DFT (r2SCAN) run on Si substitution for Ta at the (10-12) TB in WC-type TaN, optimal segregation site, A = 0.69 nm² per solute atom finished: d_min(Si-N) at the Si solute = 1.89 angstrom, q_Bader of the Si solute = 0.74 e, Voronoi cell volume of the Si solute = 13.7 Å^3